* FeCo6Ga3(1 0 -2) surface (P2_1/m, no. 11): RPBE adsorption energy of O by RPBE -0.01 eV, adsorption energy of CO by RPBE -1.53 eV, adsorption energy of O less that of CO by RPBE 1.52 eV
* Y7ScV8O32(1 0 0) surface (I-4, no. 82): DFT (r2SCAN) (remark: perhaps lowered by a distortion) surface energy 1.52 J/m2
* Hg15Cd16WO16Se16 (P1, no. 1): DFT (r2SCAN) (remark: the magnetic order is undecided) largest atomic moment 0.56 μB, magnetisation 0.02 T, size of the spin polarisation at Fermi level 14 %
* Au4Sb2O5 (Pnna), (101) surface: DFT (r2SCAN) ionization potential 5.22 eV
* La2Co2Te(10-14) surface (P6_3/mmc, no. 194): DFT (r2SCAN) surface energy 0.85 J/m2
* PaAs (Fm-3m), (100) surface: r2SCAN+rVV10 surface energy 1.34 J/m2
* RhIn3 (P4_2/mnm, no. 136): r2SCAN+rVV10 volume 21.9 Å³/atom
* Al2HfO5 (Cmcm, no. 63), interstitial F: r2SCAN, against HSE06's band edges defect's donor level, below the conduction-band bottom 5.26 eV, defect's acceptor level, above the valence-band top 1.55 eV, defect's deepest level, from the nearer band edge 1.55 eV
* Zr2As3Se (P-4m2, no. 115), spin-unpolarized: DFT (r2SCAN) volume 19.7 Å³/atom
* NaBaGe (Cmcm, no. 63): DFT (r2SCAN) density 3.65 g/cm³, energy above competing phases 25 meV/atom, cohesive energy 2.79 eV/atom, states at Fermi level 0.36 per eV per atom
* HTT La2NiO4: DFT (r2SCAN) theoretical band gap 1.12 eV [experimental value: band gap 4.0 eV (K2NiF4 type)]
* Cd4MnTe5 (I-4, no. 82): DFT (r2SCAN) largest atomic moment 4.40 μB, magnetisation 0.00 T, lead of parallel spins over the best other order -5 meV per magnetic atom